Task: estimate the r2SCAN-D4//PBE0-D3(BJ) result for the gas-phase reaction Hf(CH3)2Cp2 → Hf(CH3)Cp2 + CH3 (remark: not checked against measurements).
Answer: ΔH_rxn at 298 K 262.7 kJ/mol

Task: estimate the PBE0-D3(BJ) result for the gas-phase reaction AlCl2(NEt2) → AlHCl2 + EtN=CHMe (remark: not checked against measurements).
Answer: heat of reaction at 298 K (ΔH, negative if exothermic) 168.6 kJ/mol and reaction entropy at 298 K and 1 bar 181 J/(mol K)

Q: What does PW6B95-D3(BJ)//ωB97X-D3(BJ) give for gas-phase silyl group transfer between SiHCl₃ and SiH₄ producing SiH₃SiHCl₂ and HCl (remark: not checked against measurements)?
A: The heat of reaction ΔH at 298 K is 94.2 kJ/mol.

Q: What does CCSD(T)//ωB97X-D3(BJ) give for the gas-phase abstraction PtCl2(CO)2 + SiH3 → PtCl(CO)2 + SiH3Cl (remark: the same calculation in ωB97M-V missed its lab check on transition metals' reaction enthalpies; strong spin-orbit coupling is left out)?
A: The heat of reaction ΔH at 298 K is -125.3 kJ/mol.

Q: What does r2SCAN-D4//PBE0-D3(BJ) give for the gas-phase reaction Al(dmap)3 + H2O → Al(OH)(dmap)2 + Hdmap (dmap: 1-dimethylamino-2-propoxo) (remark: not checked against measurements)?
A: The heat of reaction at 298 K (ΔH, negative if exothermic) is -6.5 kJ/mol.

Q: What does PBE0-D3(BJ)//ωB97X-D3(BJ) give for the gas-phase protolysis Ni(tmeda)Cl2 + N2H4 → Ni(NH2NH)(tmeda)Cl + HCl (tmeda: tetramethylethylenediamine) (remark: the same calculation in ωB97M-V missed its lab check on transition metals' reaction enthalpies; a ground state's spin is unsure)?
A: The heat of reaction ΔH at 298 K is 141.5 kJ/mol.

Q: What does PBE0-D3(BJ)//ωB97X-D3(BJ) give for the gas-phase abstraction Ni(acac)2 + H → Ni(CH3C(O)CHC(CH2)O)(acac) + H2 (acac: acetylacetonate) (remark: the same calculation in ωB97M-V missed its lab check on transition metals' reaction enthalpies; a ground state's spin is unsure)?
A: The heat of reaction ΔH at 298 K is -37.1 kJ/mol.

Task: estimate the PW6B95-D3(BJ)//ωB97X-D3(BJ) result for the gas-phase reaction Al(CH3CH(CH3)O)(CH3)2 + Si(NH2)4 → Al(CH3CH(CH3)O)(CH3)(NH2) + Si(CH3)(NH2)3 (second reactant: a molecular model of an amino group; surface modeled: silicon nitride) (remark: not checked against measurements; the pair has a much lower bound form, so the molecule may stay on the site instead).
Answer: heat of reaction ΔH at 298 K -20.7 kJ/mol

Task: estimate the PW6B95-D3(BJ)//ωB97X-D3(BJ) result for the gas-phase ligand exchange Pt(MeCp)(CH3)3 + AlCl3 → Pt(MeCp)(CH3)2Cl + Al(CH3)Cl2 (remark: not checked against measurements).
Answer: heat of reaction ΔH at 298 K 59.9 kJ/mol

Task: estimate the r2SCAN-D4//ωB97X-D3(BJ) result for the gas-phase reaction Hf(CH3O)3Cp + cyclo[NHSiH2NHSiH2] → Hf(NHSiH2NHSiH2(cyclo[CHCHCHCHCH]))(CH3O)3 (second reactant: a molecular model of a silazane ring of two Si; surface modeled: silicon nitride) (remark: not checked against measurements; the new group bends back onto the metal, which a surface may not allow; a structure keeps a stray imaginary mode).
Answer: heat of reaction ΔH at 298 K -25.0 kJ/mol

Q: What does ωB97M-V//PBE0-D3(BJ) give for the gas-phase reaction Si3H8 → SiH3SiH + SiH4?
A: The ΔH_rxn at 298 K is 218.8 kJ/mol.

Task: estimate the CCSD(T)//PBE0-D3(BJ) result for the gas-phase reaction Cu(dmap) + H2O → Cu(OH) + Hdmap (dmap: 1-dimethylamino-2-propoxo) (remark: not checked against measurements; a large T1 diagnostic).
Answer: heat of reaction at 298 K (ΔH, negative if exothermic) 74.3 kJ/mol

Task: estimate the optB88-vdW//PBE0-D3(BJ) result for the gas-phase reaction Al(C2H5)F2 → AlF2 + C2H5 (remark: not checked against measurements).
Answer: ΔH_rxn at 298 K 304.9 kJ/mol

Q: What does ωB97M-V//ωB97X-D3(BJ) give for TaF₅ + SiCl₄ → TaClF₄ + SiCl₃F (gas-phase ligand exchange) (remark: not checked against measurements)?
A: The heat of reaction ΔH at 298 K is -19.7 kJ/mol, the molar Gibbs energy change on reaction at 100 °C and a pressure of 1 bar is -26.8 kJ/mol, the molar Gibbs energy change on reaction at 200 °C and a pressure of 1 bar is -28.6 kJ/mol, the molar Gibbs energy change on reaction at 300 °C and a pressure of 1 bar is -30.4 kJ/mol and the molar Gibbs energy change on reaction at 400 °C and a pressure of 1 bar is -32.2 kJ/mol.

Q: What does CCSD(T)//ωB97X-D3(BJ) give for the vapor-phase conversion of NbI₅ and SiH₃ into NbI₄ and SiH₃I by an abstraction mechanism (remark: the same calculation in ωB97M-V missed its lab check on transition metals' reaction enthalpies)?
A: The heat of reaction ΔH at 298 K is -177.2 kJ/mol.

Q: What does r2SCAN-D4//ωB97X-D3(BJ) give for Zn(C₂H₅)₂ + Si₂H₆ → ZnH(C₂H₅) + CH₃CH₂SiH₂SiH₃ (gas-phase ligand exchange) (remark: not checked against measurements)?
A: The heat of reaction ΔH at 298 K is -21.1 kJ/mol.

Q: What does r2SCAN-D4//PBE0-D3(BJ) give for the gas-phase reaction AsH2(tBu) + H2O → AsH(tBu)(OH) + H2 (remark: not checked against measurements)?
A: The heat of reaction at 298 K (ΔH, negative if exothermic) is 21.3 kJ/mol.

Q: What does ωB97M-V//PBE0-D3(BJ) give for the gas-phase reaction Li(dmap) + H2O → Li(OH) + Hdmap (dmap: 1-dimethylamino-2-propoxo) (remark: not checked against measurements)?
A: The heat of reaction at 298 K (ΔH, negative if exothermic) is 42.1 kJ/mol, the reaction Gibbs energy, ΔrG, at T = 298 K and p = 1 bar is 38 kJ/mol, the reaction Gibbs energy, ΔrG, at T = 500 K and p = 1 bar is 36 kJ/mol and the reaction Gibbs energy, ΔrG, at T = 700 K and p = 1 bar is 34 kJ/mol.

Task: estimate the PBE0-D3(BJ) result for the gas-phase reaction Ga(iPr)Cl2 → GaHCl2 + propene (remark: not checked against measurements).
Answer: heat of reaction at 298 K (ΔH, negative if exothermic) 121.5 kJ/mol and reaction entropy at 298 K and 1 bar 160 J/(mol K)

Task: estimate the ωB97M-V//ωB97X-D3(BJ) result for the gas-phase ligand exchange MoOCl4 + Al(C2H5)3 → MoO(C2H5)Cl3 + Al(C2H5)2Cl (remark: not checked against measurements).
Answer: heat of reaction ΔH at 298 K -114.1 kJ/mol, molar Gibbs energy change on reaction at 100 °C and a pressure of 1 bar -116.4 kJ/mol, molar Gibbs energy change on reaction at 200 °C and a pressure of 1 bar -117.4 kJ/mol, molar Gibbs energy change on reaction at 300 °C and a pressure of 1 bar -118.4 kJ/mol and molar Gibbs energy change on reaction at 400 °C and a pressure of 1 bar -119.5 kJ/mol

Task: estimate the CCSD(T)//PBE0-D3(BJ) result for the gas-phase reaction Zn(NEt2)2 + H2S → Zn(NEt2)(SH) + HNEt2 (remark: not checked against measurements).
Answer: heat of reaction at 298 K (ΔH, negative if exothermic) -61.0 kJ/mol

Task: estimate the r2SCAN-D4//ωB97X-D3(BJ) result for the oxidative addition reaction PtCl₂(CO) + CH₃OH → PtH(CH₃O)Cl₂(CO) in the gas phase (remark: the same calculation in ωB97M-V missed its lab check on transition metals' reaction enthalpies).
Answer: heat of reaction ΔH at 298 K 23.9 kJ/mol

Q: What does RPBE//PBE0-D3(BJ) give for the gas-phase reaction Al(N(CH3)2)F2 → AlF2 + N(CH3)2 (remark: not checked against measurements)?
A: The ΔH_rxn at 298 K is 326.6 kJ/mol.

Q: What does PW6B95-D3(BJ)//ωB97X-D3(BJ) give for the vapor-phase conversion of RuOF₄ and SiH₃ into RuOF₃ and SiH₃F by an abstraction mechanism (remark: the same calculation in ωB97M-V missed its lab check on transition metals' reaction enthalpies)?
A: The heat of reaction ΔH at 298 K is -346.0 kJ/mol.